Computed values

Within harmonic transition-state theory on optB88-vdW//rev-vdW-DF2, the reaction CF3CO* → CCF3* + O* on Rh(100) (remark: the same calculation in rev-vdW-DF2 missed its lab check on barriers) is found to have a log10 of the forward rate constant in s⁻¹ (200 °C) of 2.6, a log10 of the forward rate constant in s⁻¹ (300 °C) of 4.5, a log10 of the forward rate constant in s⁻¹ (400 °C) of 5.8 and a log10 of the backward rate constant in s⁻¹ (300 °C, per site at unit coverages) of 1.8. Within harmonic transition-state theory on optB88-vdW//rev-vdW-DF2, the surface step HI* + F* → HF* + I* on an Mo(110) slab carrying 10.7 preadsorbed F atoms per nm² (supercell area of 1.12 nm²) (remark: the same calculation in rev-vdW-DF2 missed its lab check on clean surfaces' barriers; an adsorbed state may be short-lived; the layer rearranges into a higher form than its reference, and a lower one may exist; the layer has a lower arrangement that the search missed) is found to have a log10 of the forward rate constant in s⁻¹ (200 °C, per site at unit coverages) of 9.7, a log10 of the forward rate constant in s⁻¹ (300 °C, per site at unit coverages) of 10.2, a log10 of the forward rate constant in s⁻¹ (400 °C, per site at unit coverages) of 10.5 and a log10 of the backward rate constant in s⁻¹ (300 °C, per site at unit coverages) of 3.4. Within harmonic transition-state theory on optB88-vdW//rev-vdW-DF2, the reaction Ir(EtCp)(cod)* → Ir(cyclo[C(CHCH3)CHCHCHCH])(cod)* + H* on Ir(111) precovered with 5.6 CO per nm² (1.61 nm² cell, cod: 1,5-cyclooctadiene) (remark: the same calculation in rev-vdW-DF2 missed its lab check on clean surfaces' barriers; the barrier may be too high, as the path starts above the reactants' lowest state; only an estimate, as no saddle converged; may be too fast, as any rise to the separated fragments isn't counted) is found to have a log10 of the forward rate constant in s⁻¹ (200 °C) of 2.0, a log10 of the forward rate constant in s⁻¹ (300 °C) of 3.9 and a log10 of the forward rate constant in s⁻¹ (400 °C) of 5.3. the reaction Ru(cod)(CO)3* + O* → Ru(cod)(CO)2* + CO2* on Ru(0001) precovered with 7.5 O per nm² (1.59 nm² cell, cod: 1,5-cyclooctadiene) was studied in harmonic transition-state theory on r2SCAN+rVV10//rev-vdW-DF2 (remark: the same calculation in rev-vdW-DF2 missed its lab check on clean surfaces' barriers; a ligand is bound by another atom than usual; the barrier may be too low, as DFT didn't follow the whole path; DFT didn't follow the whole path; may be too fast, as any rise to the separated fragments isn't counted), where its log10 of the forward rate constant in s⁻¹ (200 °C, per site at unit coverages) equals -7.1, its log10 of the forward rate constant in s⁻¹ (300 °C, per site at unit coverages) equals -3.4 and its log10 of the forward rate constant in s⁻¹ (400 °C, per site at unit coverages) equals -0.9.